Computed values

Formula  Symmetry  Case  measured  Method  Remark  Result
UAuSb<sub>2</sub>  P4/nmm, no. 129  -  -  SOGGA  -  mean density of states in a window of roughly ±0.4 eV centred on E<sub>F</sub> 1.643 states/eV per atom; maximum local spin moment 2.166 μ_B
Zn<sub>2</sub>Ni<sub>12</sub>CuAg  Cmmm, no. 65  -  -  r²SCAN  -  mean density of states in a window of roughly ±0.4 eV centred on E<sub>F</sub> 0.970 states/eV per atom; spin polarization P close to the Fermi level -62.93 %; maximum local spin moment 0.650 μ_B
C<sub>8</sub>H<sub>8</sub>Sb<sub>2</sub>Se<sub>2</sub>  C2/c, no. 15  3 GPa  -  r2SCAN+D3(BJ)  -  mean density of states in a window of roughly ±0.4 eV centred on E<sub>F</sub> 0.156 states/eV per atom
VPtS<sub>3</sub>Se  P3m1, no. 156  spin-unpolarized  -  LDA  -  mean density of states in a window of roughly ±0.4 eV centred on E<sub>F</sub> 0.482 states/eV per atom
Sc<sub>3</sub>CoGaAl<sub>2</sub>SnGe  Ima2, no. 46  -  -  PBEsol  -  mean density of states in a window of roughly ±0.4 eV centred on E<sub>F</sub> 0.398 states/eV per atom
V2PtAuNi8  P-4m2  -  -  rVV10  -  mean density of states in a window of roughly ±0.4 eV centred on E<sub>F</sub> 1.050 states/eV per atom
Y<sub>3</sub>P<sub>2</sub>Bi  P-3m1, no. 164  4 GPa  -  LDA  -  mean density of states in a window of roughly ±0.4 eV centred on E<sub>F</sub> 0.257 states/eV per atom
Ga<sub>3</sub>Al<sub>5</sub>N<sub>7</sub>P  P3m1, no. 156  +0.75% shear deformation between [1-100] and [0001]  -  HSE06  -  mean density of states in a window of roughly ±0.4 eV centred on E<sub>F</sub> 0.043 states/eV per atom
Ag5Al7  Amm2  -  -  LDA  -  mean density of states in a window of roughly ±0.4 eV centred on E<sub>F</sub> 0.296 states/eV per atom
Sc4Te3Se  Cmmm  -  -  LDA  -  mean density of states in a window of roughly ±0.4 eV centred on E<sub>F</sub> 0.653 states/eV per atom
Ga<sub>6</sub>AlAsSb<sub>6</sub>  R3m, no. 160  (0001) biaxial strain, ε = +1%  -  PBEsol  -  mean density of states in a window of roughly ±0.4 eV centred on E<sub>F</sub> 0.061 states/eV per atom; ΔE vs. the undeformed cell 1.876 meV per atom; average in-plane normal stress (+ tensile, − compressive) 1.144 GPa
manganese germanium nitride  R-3m, no. 166  -  MnGeN2 (phase not stated): ordered moment = 4.8 μB (for Mn, 4.2 K)  PBEsol  not the ground state  mean density of states in a window of roughly ±0.4 eV centred on E<sub>F</sub> 0.522 states/eV per atom; maximum local spin moment 2.388 μ_B